melt-quenched amorphous 59.2HfO2-21.1La2O3-19.7Al2O3 (mol%); DFT (r2SCAN) (remark: a learned potential made the glass); static relative permittivity: 17.2